First-principles data

According to PBE, rhombohedral Nb5ReRu4 (R-3m) has a B0 of 233 GPa.